At the r2SCAN + SOC level, VMnAlC (P-3m1, no. 164) shows a spin magnetisation of 0.60 T. At the r2SCAN meta-GGA level, Zr2V3Ir (R-3m, no. 166) (remark: metallic, and in good metals electrons carry most of the heat) shows an electronic thermal conductivity by Wiedemann Franz at 300 K of 38 W/(m K), a bulk over shear modulus of 2.49, a longitudinal sound speed of 5.71 km/s, a transverse sound speed of 2.92 km/s, a mean sound speed of 3.27 km/s, a Debye temperature of 382 K and a minimum lattice thermal conductivity of 0.99 W/(m K). According to r2SCAN meta-GGA, CuAsS2 (Pna2_1, no. 33) has a hole mass (along c) of 0.76 m_e, a hole mass (along a) of 1.1 m_e and a hole mass (along b) of 6.2 m_e. At the r2SCAN meta-GGA level, Ba2Ir2Ga (C2/c, no. 15) shows a permittivity at 633 nm (ε1) of 7.2 and a permittivity at 633 nm (ε2) of 18.